Simulation summary

Q: What does HSE06 give for cubic InI [Fm-3m]?
A: The calculated bandgap energy is 1.73 eV.